Calculated properties

We ran r2SCAN+rVV10 on the tetragonal polymorph of HfO2 (P42/nmc) (clamped to the polar phase's (101) plane at +3% biaxial strain, in its own lowest orientation) (remark: the tetragonal cell is distorted, and is tetragonal only on average) and found that its Q_Bader(Hf), mean is 2.73 e and its Q_Bader(O), mean is -1.37 e.
When the recoil ejection of F from the surface of α-quartz SiO2(0001) with 9.7 geminal silanols per nm², then modified (added HF: 0.7 per nm²) (kick along the outward normal to the F atom, which has 1 F-Si bond to the surface and lies 2.44 Å below the highest atom, 1.44 nm² cell at 0 K, one trajectory after a recoil of 10.22 eV) is calculated with r2SCAN molecular dynamics, the vertical rise Δz of F at 5.39 fs is 0.54 Å, the vertical rise Δz of F at 11.33 fs is 1.07 Å, the vertical rise Δz of F at 16.97 fs is 1.50 Å, the vertical rise Δz of F at 25.81 fs is 2.07 Å, the vertical rise Δz of F at 34.54 fs is 2.53 Å and the vertical rise Δz of F at 45.2 fs is 3.02 Å.
We ran r²SCAN on the (O_{N}–F_{i}) defect complex in GaN (charge 0) and found that its Ga Bader charge (mean of 2 atoms, 1.9 Å from defect centre) is 1.69 e, its Bader charge of one Ga atom 2.1 Å from the defect center is 1.68 e, its N Bader charge (mean of 2 atoms, 2.7 Å from defect centre) is -1.58 e, its Bader charge of one Ga atom 2.9 Å from the defect center is 1.68 e, its N Bader charge (mean of 2 atoms, 3.0 Å from defect centre) is -1.61 e and its Ga Bader charge (mean of 2 atoms, 3.1 Å from defect centre) is 1.67 e.
We ran rev-vdW-DF2 on the reaction Ta(NH2)Br2* → Ta(NH2)Br* + Br* on N-terminated ε-TaN(10-11) (remark: this method missed its lab check) and found that its activation barrier relative to the adsorbed reactant is 0.04 eV.
We ran transition-state theory on ωB97M-V//PBE0-D3(BJ) on the gas-phase reaction Zr(iBu)Cl3 → ZrHCl3 + Me2C=CH2 (remark: not checked against measurements; the saddle lies below the separated products) and found that its log10 of the first-order rate coefficient at the high-pressure limit, in s⁻¹, at 200 °C is 2.0, its log10 of the first-order rate coefficient at the high-pressure limit, in s⁻¹, at 300 °C is 4.0 and its log10 of the first-order rate coefficient at the high-pressure limit, in s⁻¹, at 400 °C is 5.4.
We ran r2SCAN+rVV10 on the reaction O-SiH3* + H2O → O-SiH2(OH)* + H2 (co-reactant's ligand exchange; following O-H* + SiH3(NiPr2) → O-SiH3* + HNiPr2; the grafted Si is bonded to one O of the surface) on amorphous InGaZnO4 with 6.9 OH per nm² (1.16 nm² cell) (remark: one patch of a glass that a learned potential made) and found that its ZPE shift of the forward reaction barrier, from the adsorbed state is -0.08 eV, its ZPE(TS) − ZPE(separated reactants) is 0.08 eV, its ZPE(adsorbed state before reaction) − ZPE(separated reactants) is 0.16 eV and its ZPE correction to the reaction energy, separated reactants → separated products is -0.11 eV.
When the dissociation of adsorbed CH2C(CH)C(CH2)O into adsorbed CH2C(C)C(CH2)O and H on Ru(10-11) is calculated with harmonic transition-state theory on optB88-vdW//rev-vdW-DF2 (remark: the same calculation in rev-vdW-DF2 missed its lab check on barriers), the log10 k_f(200 °C) in s⁻¹ is 8.4, the log10 k_f(300 °C) in s⁻¹ is 9.3, the log10 k_f(400 °C) in s⁻¹ is 10.0 and the log10 of the backward rate constant in site⁻¹ s⁻¹ at 300 °C and unit coverages is 4.9.
When oxygen interstitial defect in a-In-Zn-O, In/Zn = 1/1 (at a site where it rests at charge 0 as a peroxide ion, with O bonded to Zn at 2.02 Å, In at 2.24 Å, and O bonded to In at 2.19 Å, In at 2.32 Å) is calculated with HSE06 (remark: a learned potential made the glass; not checked against measurements, and a related check on crystals missed; a single hole may be bound too weakly; one site in one model; includes a lasting rearrangement of the glass), the (0/-) level's depth below the conduction band minimum is -0.25 eV, the (-/2-) level's depth below the conduction band minimum is 1.01 eV, the acceptor ionization energy (0/-) is 2.14 eV and the (-/2-) level relative to the valence band maximum is 0.88 eV.
When the reaction O-H* + MoCl5 → O-MoCl4* + HCl on (0001) face of 4H-SiC with a single OH on every outermost silicon (0.98 nm² cell) is calculated with r2SCAN+rVV10 (remark: on the hexagonally stacked one of this polytype's two terraces), the transition-state Bader charge of the reacting Mo atom is 2.21 e and the transition-state Bader charge of the reacting Cl atom is -0.54 e.
We ran r2SCAN-D4//PBE0-D3(BJ) on the gas-phase reaction RuCpEt(CO)2 + SiH4 → RuCpH(CO)2 + SiH3Et (remark: not checked against measurements) and found that its ΔH(298 K) of reaction is -59.5 kJ mol⁻¹.
When the gas-phase reaction Al(N(CH3)2)F2 → AlHF2 + CH3NCH2 is calculated with ωB97M-V//PBE0-D3(BJ) (remark: this method missed its lab check on main-group barriers; the saddle lies below the separated products), the enthalpy of activation at 298 K for a single step is 163.9 kJ mol⁻¹.
When a single gas-phase pair of neutral Ni atoms (lowest electronic state found, relative to the separate atoms) is calculated with scalar-relativistic LDA (remark: not checked against measurements), the interaction energy at a separation of 1.2 Å is 23.01 eV, the interaction energy at a separation of 1.3 Å is 12.14 eV, the interaction energy at a separation of 1.4 Å is 5.469 eV, the interaction energy at a separation of 1.5 Å is 1.391 eV, the interaction energy at a separation of 1.6 Å is -1.046 eV and the interaction energy at a separation of 1.8 Å is -3.241 eV.